DFT results

Q: What does ωB97M-V/SMD//B3LYP-D4 give for the aqueous reaction Si(OH)3-N(SiH3)2 + F⁻ + NH4⁺ (Si–N cleavage, silicon nitride cluster model) (3 additional explicit water molecules, 1 M preassociated etchant, associative pathway) (remark: this method missed its lab check; ωB97M-V's Si-N barriers are far below those from measured etch rates)?
A: The gas-phase electronic contribution to the activation free energy at 25 °C is -77.6 kJ mol⁻¹, the solvation contribution to the Gibbs free energy of activation (implicit solvent, 25 °C) is 69.7 kJ mol⁻¹, the zero-point energy contribution to the Gibbs free energy of activation at 25 °C is 4.5 kJ mol⁻¹, the finite-temperature enthalpy correction to the Gibbs free energy barrier (without ZPVE) at 25 °C is -3.8 kJ mol⁻¹ and the entropic contribution (−TΔS‡) to the Gibbs free energy of activation at 25 °C is 63.9 kJ mol⁻¹.

Q: What does LDA give for layered hexagonal (held flat) GaN with In on 33.3% of the cation sites (clamped to the wurtzite phase's (0001) plane at 0% biaxial strain, one quasi-random Ga32In16N48 cell) (remark: not checked against measurements)?
A: The a lattice parameter is 3.268 Å and the cell length c is 5.240 Å.

Q: What does r2SCAN+rVV10//rev-vdW-DF2 give for CCHCHCHC(a) → CHCHC(a) + CHC(a) at the Al-terminated Al3Ti(110) surface (remark: not checked against measurements)?
A: The energy of reaction with all species adsorbed separately is 0.36 eV.

Task: estimate the transition-state theory on r2SCAN+rVV10 result for the reaction AsH2C(CH3)3(g) → AsHC(CH3)3* + H* (dissociative adsorption; AsHC(CH3)3 goes to the In atom and H to the P atom) at two bonded surface atoms (bare In and bare P) on clean InP(110) (1.47 nm² cell) (remark: this method missed its lab check on barriers).
Answer: common logarithm of the rate coefficient in s⁻¹ for reaction from the adsorbed state at T = 400 °C 5.2, common logarithm of the rate coefficient in s⁻¹ for reaction from the adsorbed state at T = 550 °C 6.6 and common logarithm of the rate coefficient in s⁻¹ for reaction from the adsorbed state at T = 700 °C 7.5

Q: What does transition-state theory on r2SCAN+rVV10 give for MoCl5 adsorbed on a full inhibitor layer of benzenethiol (bound by PhSH + NH2* → C6H5S* + NH3; 3.4 per nm²) on NH2/NH-terminated amorphous Si3N4 (4.3 NH2/nm², 4.3 NH/nm²) (at a gas pressure of 10 Pa, in a 1.16 nm² simulation cell) (remark: not checked against measurements; one patch of a glass that a learned potential made; the slab has a lower form; with estimated vibrations)?
A: The log10 θ_eq of the intact molecule at 400 °C, neglecting reactions is -9.2.

Task: estimate the ωB97M-V/SMD//B3LYP-D4 result for the aqueous reaction Si(OH)2F-OH + H3PO4 (Si-O bond cleavage) (1 M etchant, 3 more waters treated explicitly, associative channel) (remark: this method missed its lab check; the change with temperature is unreliable).
Answer: overall free-energy barrier ΔG‡ (80 °C, largest climb from the reactants or any earlier minimum) 53.0 kJ mol⁻¹, decadic logarithm of the Eyring–Polanyi rate per bond in s⁻¹ at 80 °C with etchant at 1 mol dm⁻³ 5.0, overall free-energy barrier ΔG‡ (160 °C, largest climb from the reactants or any earlier minimum) 69.6 kJ mol⁻¹ and decadic logarithm of the Eyring–Polanyi rate per bond in s⁻¹ at 160 °C with etchant at 1 mol dm⁻³ 4.6

Task: estimate the HSE06 on r2SCAN+rVV10 geometries result for anatase TiO2 with 1 Mg for Ti and 2 Sb for Ti in 8 formula units (lowest arrangement found, stress-free, space group P2) (remark: not checked against measurements).
Answer: calculated electronic band gap 3.97 eV

Q: What does ωB97M-V//ωB97X-D3(BJ) give for gaseous MoFCl4⁺ (cation of: tetrachlorofluoromolybdenum)?
A: The multiplicity of the electronic ground state is 1.

Task: estimate the r2SCAN+rVV10 result for Nb lattice-matched in-plane to an Rh(110) substrate (3 monolayers) (remark: the slab's magnetism may be an artefact).
Answer: work function (WF) 4.04 eV, shortest distance between the first layer and substrate Rh atoms 2.68 Å, mean Bader charge per first-layer atom 0.74 e, size of the outermost atomic layer's Hirshfeld spin moment, per atom 0.45 μ_B and top-layer d-band center, ε_d − E_F 0.77 eV

Q: What does r2SCAN give for a Ga atom (bonded to 4 O and 1 H; to 4 O without the defect; 1.86 Å from the defect) at interstitial H (charge -1; as H on metal; nearest metals Ga at 1.6 Å, Ga at 1.9 Å, Ga at 2.6 Å, Zn at 2.7 Å and Zn at 3.2 Å) in a-GaZnO (Ga:Zn = 2:1) (remark: such values missed their lab check; a learned potential made the glass; usually not the lowest form at this charge; the sign means little, as η is near 1)?
A: The ⁷¹Ga quadrupolar coupling constant C_Q is 26.7 MHz and the electric field gradient asymmetry parameter is 1.

Task: estimate the ωB97M-V/SMD//B3LYP-D4 result for the aqueous cleavage of the Si-O bond of Si(OSiH3)2(NH2)-OSiH3 (a cluster model of silicon oxynitride) by H3PO4 (3 further explicit waters, etchant at 1 mol/L, an alternative to the lowest path found, associative path) (remark: this method missed its lab check).
Answer: overall free-energy barrier ΔG‡ (25 °C, largest climb from the reactants or any earlier minimum) 58.0 kJ mol⁻¹

Task: estimate the r2SCAN ΔSCF on r2SCAN+rVV10 geometries result for an N atom (bonded to 2 C and Sn, and to Ru of the surface; one of 2 alike) of intact adsorbed Sn(NMe2)4 on pristine ruthenium (0001) substrate (adsorbed at an areal density of 0.99/nm²) (remark: not checked against measurements; partly dissociated, with a bond stretched by over 18%; at best metastable, as a reacted form is lower).
Answer: vacuum-referenced N 1s binding-energy shift (using the adsorbate-free surface work function) relative to N bonded to 2 C and Sn in gaseous Sn(NMe2)4 -0.74 eV, initial-state contribution to the N 1s core-level shift relative to N bonded to 2 C and Sn in gas-phase Sn(NMe2)4, after adding the work function of the adsorbate-free surface 1.79 eV and final-state (screening) part of the N 1s shift (relative to N bonded to 2 C and Sn in gaseous Sn(NMe2)4, after adding the adsorbate-free surface's work function) -2.53 eV

Q: What does optB88-vdW//rev-vdW-DF2 give for Pt2B [P6_3/mmc, no. 194] (remark: not checked against measurements)?
A: The ΔG_f(200 °C), harmonic approximation is -0.183 eV/atom, the ΔG_f(300 °C), harmonic approximation is -0.189 eV/atom and the ΔG_f(400 °C), harmonic approximation is -0.194 eV/atom.

Task: estimate the ωB97M-V//ωB97X-D3(BJ) result for the dissociation of ScO(OH)⁻ into Sc(OH) and O⁻ in the gas phase (remark: not checked against measurements; spin-contaminated).
Answer: 0 K dissociation energy 5.95 eV

Task: estimate the harmonic transition-state theory on optB88-vdW//rev-vdW-DF2 result for SiIN(CH3)2* → N(CH3)2* + SiI* on Si-terminated C54-TiSi2(111) (remark: the same calculation in rev-vdW-DF2 missed its lab check on barriers).
Answer: log₁₀ of the forward rate constant k_f (s⁻¹) at 200 °C 6.7, log₁₀ of the forward rate constant k_f (s⁻¹) at 300 °C 7.8 and log₁₀ of the forward rate constant k_f (s⁻¹) at 400 °C 8.5

Q: What does rev-vdW-DF2 give for the CH2CHCH2* + O* → CH2CCH2* + OH* step on the (321) surface of Mo (remark: not checked against measurements)?
A: The energy of reaction with all species adsorbed separately is 0.64 eV.

Task: estimate the transition-state theory on optB88-vdW//r2SCAN+rVV10 result for the reaction Hf(NMe2)4 → C8H23HfN4* + H* (by C-H scission; Hf(NMe2)4 = tetrakis(dimethylamido)hafnium) at a full inhibitor layer of CF3COOH (bound by CF3COOH → C2O2F3* + ½ H2; 6.1 per nm²) on clean (111) surface of copper (at a gas pressure of 10 Pa, in a 1.48 nm² simulation cell) (remark: not checked against measurements; a higher saddle may lie on the way; a product has no bond to the surface, and might desorb; a surface atom is drawn up, over an unknown barrier; an unconfirmed saddle; the inhibitors move aside, over an unknown barrier; with estimated vibrations).
Answer: log10 of the back-reaction rate constant in s⁻¹ at 250 °C -7.4

Task: estimate the r2SCAN result for a Ga atom (neighbours O at 1.86, 1.90 and 1.90 Å; H at 1.54 Å; nearest metal Ga at 3.16 Å; 1.54 Å from the defect) at an O vacancy holding one H (charge -1; as H on metal; the missing O was bonded to 1 In and 2 Ga; nearest metals Ga at 1.5 Å, Zn at 1.6 Å, Zn at 2.3 Å, Ga at 2.5 Å and Ga at 3.0 Å) in amorphous InGaZnO4 (remark: such values missed their lab check; a learned potential made the glass; metals trap two of the electrons, and in HSE06 such forms are almost never as stable as charge +1).
Answer: ⁷¹Ga quadrupolar coupling constant C_Q -27.2 MHz and electric field gradient asymmetry parameter 0.35

Task: estimate the CCSD(T)//ωB97X-D3(BJ) result for gaseous GeFBr3 (name: tribromofluorogermane).
Answer: vertical ionization potential 11.16 eV

Task: estimate the rev-vdW-DF2//r2SCAN+rVV10 result for NH2 adsorbate on a clean GaN(10-10) substrate (molecular adsorbate, areal density 1.01 nm⁻²) (remark: not checked against measurements).
Answer: E_ads (negative for stable adsorption) -2.15 eV

Q: What does transition-state theory on ωB97M-V//r2SCAN+rVV10 give for the reaction [C6H5S]* + HfCl4 → Cl* + [C6H5S]HfCl3 at a full inhibitor layer of benzenethiol (bound by PhSH + OH* → C6H5S* + H2O; 4.2 per nm²) on amorphous HfO2 surface bearing 6.7 OH groups per nm² (at a gas pressure of 10 Pa, in a 1.19 nm² simulation cell) (remark: not checked against measurements; in the adsorbed product the ligand only bridges to the surface; one patch of a glass that a learned potential made; other bonds change too; with estimated vibrations)?
A: The log10 of the back-reaction rate constant in s⁻¹ at 250 °C is 6.0, the E_a for desorption of the gaseous product (Arrhenius, 250 °C) is 0.94 eV and the log10[k_des(product) (s⁻¹)] at 250 °C is 10.6.

Q: What does binary-encounter-Bethe (BEB) theory on Hartree-Fock orbitals with an ωB97M-V threshold give for gaseous Ru(EtCp)2 (name: bis(ethylcyclopentadienyl)ruthenium) (remark: not checked against measurements; Hartree-Fock's electronic state may differ from DFT's)?
A: The total electron-impact ionization cross section Q_ion(50 eV) is 35.6 Å², the total electron-impact ionization cross section Q_ion(70 eV) is 37.7 Å², the total electron-impact ionization cross section Q_ion(100 eV) is 36.7 Å², the total electron-impact ionization cross section Q_ion(200 eV) is 29.2 Å², the total electron-impact ionization cross section Q_ion(500 eV) is 17.1 Å² and the total electron-impact ionization cross section Q_ion(1000 eV) is 10.4 Å².

Q: What does LAK on r2SCAN geometries give for a Zn atom (bonded to 4 O at 1.91 to 2.08 Å) in amorphous Ga-Zn oxide (Ga:Zn = 1:2) (defect-free, quenched sample 1) (remark: such values missed their lab check; a learned potential made the glass)?
A: The ⁶⁷Zn C_Q is 16.3 MHz.

Q: What does LDA give for SrTiO3 (perovskite, 4 f.u. cell, 1 Zr in place of Ti) ((001) film coherently strained to LaNiO3, space group P4, pseudocubic axes with a ≤ b) (remark: the same calculation in r2SCAN+rVV10 missed its lab check; for one orientation of the dopants; the cell is polar, so this may be a frozen ferroelectric's response; r2SCAN+rVV10 missed a lab check of how strain shifts anatase's soft mode; omits the quantum motion that keeps real SrTiO3 non-polar)?
A: The soft-mode wavenumber along a is 210 cm⁻¹, the wavenumber of the soft transverse optical phonon polarised along b is 210 cm⁻¹, the soft-mode frequency ω_s in the c direction is 145 cm⁻¹, the proportion of the ionic dielectric response along a arising from the soft phonon is 0.48, the soft-mode dielectric strength normalised to the sum over all polar phonons (E ∥ b) is 0.48 and the Δε_soft/ε_ion along c is 0.29.

Q: What does HISS give for an O vacancy with added N near the interface of amorphous Al2O3 on amorphous InGa3Zn2O8 (1.1 Å into the amorphous InGa3Zn2O8 from interface 1) (remark: one site in one model; not checked against measurements)?
A: The nitrogen binding energy (positive when bound, relative to the free atom) for a charge-conserving reaction at q = 0 is 4.89 eV.

Q: What does r2SCAN+rVV10 with HSE06 band edges give for a Sc-on-Mo substitution in 2H-molybdenum disulfide (growth conditions chosen to minimise the dopant's formation energy, chemical potentials of -5.54 eV (Sc) and -2.97 eV (Mo) referenced to the elements) (remark: an unsure finite-size correction; not checked against measurements)?
A: The formation energy (charge -3, Fermi level at VBM) is 5.34 eV.

Q: What does r2SCAN+rVV10 give for ethanol adsorbed on amorphous MoO3 slab with a surface OH density of 4.1 per nm², modeling the native oxide on molybdenum (1.46 nm² supercell) (remark: one patch of a glass that a learned potential made)?
A: The shortest O–H distance between the molecule and the surface (O in the molecule, H in the surface) is 1.65 Å, the shortest H–O distance between the molecule and the surface (H in the molecule, O in the surface) is 1.81 Å and the Bader charge of the adsorbate is 0.07 e.

Q: What does LAK on r2SCAN geometries give for an O atom (bonded to 1 In and 2 Zn; 3.07 Å from the defect) at an O vacancy holding one H (charge +1; as H on metal; the missing O was bonded to 1 In, 1 Ga and 2 Zn; nearest metals Zn at 2.0 Å, Zn at 2.0 Å, In at 2.5 Å, Ga at 2.9 Å and Ga at 3.2 Å) in amorphous mixed oxide of indium, gallium and zinc in the atomic proportions 3:1:2 (remark: such values missed their lab check; a learned potential made the glass; the sign means little, as η is near 1)?
A: The ¹⁷O C_Q is 4.10 MHz.

Task: estimate the DD-r2SCAN result for Pd on Si's site in alpha-quartz SiO2 [P3221] (net spin 1 μB at charge -1 and 0 μB at charge -2, in a metastable form at charge -2) (remark: a lower state was found).
Answer: ε(-/2-) − E_v 6.72 eV and E_c − ε(-/2-) 3.86 eV

Q: What does r2SCAN on r2SCAN+rVV10 geometries give for N in place of O at the 180° domain wall on (100) in polar orthorhombic (Pca21) Hf0.5Zr0.5O2 (with the tetragonal pattern reversed and the polar layers in register, cations ordered in planes that alternate along c, charge -1, defect at (0.25, 0.75, 0.25) of the non-polar parent's cell, 3-fold O site, one defect per 51 Å² of wall) (remark: not checked against measurements; uncorrected for its images' field, which can attract the wall)?
A: The abs(ΔE) between the two domains is 0.003 eV.

Q: What does optB88-vdW//rev-vdW-DF2 give for CH2C(C)NCHC on the (111) surface of nickel (remark: the same calculation in rev-vdW-DF2 missed its lab check)?
A: The E_f [CH4(g)/NH3(g)/H2(g) reference] is 6.97 eV.

Task: estimate the TASK on r2SCAN geometries result for Si3Ge (space group P-4m2) in which Sb replaces 2.08% of the Si atoms (7.5×10²⁰ cm⁻³) (ordered alloy, periodic array of neutral dopants, site beside 2 Si and 2 Ge, at the undoped r2SCAN lattice, site symmetry mm2, no spin-orbit coupling) (remark: not checked against measurements; another form is close in energy, and other methods may prefer it).
Answer: free-electron count per dopant 1